Computed values

The La-Zr pair (LaHf–ZrHf) in baddeleyite-type HfO2 (charge +1, spin 1, about C1 symmetry, nucleus: Hf with 7 O at 2.00 to 2.30 Å, 3.98 Å from the atom with the most spin) was studied in PBEsol on HSE06 geometries, where its net spin on the atom (in its Voronoi cell) equals -0.009 electrons.
Within DD-PBE0 on HSE06 geometries, the B-Ge pair (BSi–GeSi) in 4H-SiC (4H polytype, charge 0, spin 1/2, on the hexagonal site of Si and the hexagonal site of Si, about C1 symmetry, nucleus: Si with 4 C at 1.86 to 1.89 Å, 1.86 Å from the atom with the most spin, the higher in isotropic coupling's size of 2 such) is found to have a net spin on the atom (in its Voronoi cell) of 0.007 electrons.